Within HSE, an O vacancy near the Al2O3/Ga-terminated GaAs(001) interface (1.3 Å into the amorphous Al2O3 from interface 2, the lower cation-terminated (001) face of GaAs against Al2O3, at a site bonded to 2 Al + 1 Ga) (remark: one site in one model) is found to have a total spin magnetization in charge state +1 of 1 μB, a smallest Al-Ga spacing across the vacancy for defect charge +1 of 3.22 angstrom and a Hirshfeld spin population of the most spin-polarized atom, Ga, charge state +1 of 0.48 μB.